Simulation summary

compound, space group, theory, f-electron excitation energy to the unoccupied bands in the Hubbard-I approximation [eV]
Sn4ZnPr2, "Pnma, No. 62", GGA-PBEsol, 4.2
KPrS2, R-3m, GGA-PBEsol, 4.6
TbCuTe2, P3m1, GGA-PBEsol, 3.5
BiTmO3, "R-3, No. 148", GGA-PBEsol, 6.1
TmTlTe2, "R-3m, No. 166", GGA-PBEsol, 6.1